1. intermetallic CaAg2 (Imma, no. 74), (121) surface: r2SCAN meta-GGA work function 3.30 eV